Simulation summary

Crystal  Space group  System  Method  Average volume per atom [A^3/atom]
NbMo15  No. 221  NM calculation  r2SCAN  15.8